Within HISS, GeSiC [P1] is found to have a D(E) averaged from about 0.4 eV below to about 0.4 eV above EF of 0.096 states/eV per atom.